DFT results

gas-phase dissociative ionization e⁻ + MePO3H2 → CH3P(O)OH + OH⁺ + 2 e⁻, parent molecule: methylphosphonic acid
functional: PBE0-D3(BJ)//ωB97X-D3(BJ)
remark: not checked against measurements
0 K thermochemical threshold energy: 17.88 eV

the gas-phase dissociative ionization e⁻ + SnH3(OiPr) → SnH2(OiPr) + H⁺ + 2 e⁻
functional: CCSD(T)//ωB97X-D3(BJ)
remark: not checked against measurements
0 K thermochemical threshold energy: 16.75 eV

the gas-phase ion-pair formation e⁻ + C3F6 → CF2CFCF2⁺ + F⁻ + e⁻, parent molecule: hexafluoropropene
functional: PBE0-D3(BJ)//ωB97X-D3(BJ)
remark: not checked against measurements
0 K thermochemical threshold energy: 9.41 eV

gas-phase dissociative ionization e⁻ + GaMe2(NH3) → GaMe2⁺ + NH3 + 2 e⁻
functional: PBE0-D3(BJ)//ωB97X-D3(BJ)
remark: not checked against measurements
0 K thermochemical threshold energy: 6.47 eV

the gas-phase ion-pair formation e⁻ + RuCl(NH2) → RuCl⁺ + NH2⁻ + e⁻
functional: B2GP-PLYP-D3(BJ)//ωB97X-D3(BJ)
remark: not checked against measurements
0 K thermochemical threshold energy: 10.58 eV

gas-phase dissociative ionization e⁻ + Se(OEt) → Se + OEt⁺ (rearranged) + 2 e⁻
functional: r2SCAN-D4//ωB97X-D3(BJ)
remark: not checked against measurements
0 K thermochemical threshold energy: 8.77 eV

gas-phase dissociative ionization e⁻ + NiCl2(NMe3) → NiCl2 + NMe3⁺ + 2 e⁻
functional: B2GP-PLYP-D3(BJ)//ωB97X-D3(BJ)
remark: not checked against measurements
0 K thermochemical threshold energy: 9.19 eV

dissociative ionization of gas-phase TeI3 by electron impact to give TeI2⁺ + I + 2e⁻
functional: CCSD(T)//ωB97X-D3(BJ)
remark: not checked against measurements
0 K thermochemical threshold energy: 8.65 eV

the gas-phase dissociative ionization e⁻ + WO(NMe2) → W(NMe2)⁺ + O + 2 e⁻
functional: B2GP-PLYP-D3(BJ)//ωB97X-D3(BJ)
remark: not checked against measurements
0 K thermochemical threshold energy: 13.87 eV

gas-phase dissociative ionization e⁻ + MgEt(NH2) → MgEt⁺ + NH2 + 2 e⁻
functional: ωB97M-V//ωB97X-D3(BJ)
remark: not checked against measurements
0 K thermochemical threshold energy: 10.00 eV

gas-phase dissociative electron attachment e⁻ + ZnMe(tBu) → Zn(tBu)⁻ + CH3
functional: r2SCAN-D4//ωB97X-D3(BJ)
remark: not checked against measurements
0 K thermochemical threshold energy: 1.93 eV

gas-phase ion-pair dissociation e⁻ + GaHCl → GaCl⁺ + H⁻ + e⁻
functional: PBE0-D3(BJ)//ωB97X-D3(BJ)
remark: not checked against measurements
0 K thermochemical threshold energy: 10.20 eV

gas-phase dissociative ionization e⁻ + Hdmae → NMe2⁺ + CH2CH2OH + 2 e⁻, parent molecule: 2-dimethylaminoethanol
functional: CCSD(T)//ωB97X-D3(BJ)
remark: a ground state's spin is unsure; the ion is taken intact, though it has a lower isomer
0 K thermochemical threshold energy: 12.39 eV

gas-phase dissociative ionization e⁻ + S(OMe)2 → S(OMe)⁺ + OCH3 + 2 e⁻
functional: PBE0-D3(BJ)//ωB97X-D3(BJ)
remark: not checked against measurements
0 K thermochemical threshold energy: 11.41 eV

gas-phase ion-pair dissociation e⁻ + CF3SH → CF2SH⁺ + F⁻ + e⁻, parent molecule: trifluoromethanethiol
functional: ωB97M-V//ωB97X-D3(BJ)
remark: not checked against measurements
0 K thermochemical threshold energy: 9.39 eV

gas-phase ion-pair process e⁻ + HN3 → N2⁺ + NH⁻ + e⁻, parent molecule: hydrazoic acid
functional: r2SCAN-D4//ωB97X-D3(BJ)
remark: not checked against measurements
0 K thermochemical threshold energy: 16.32 eV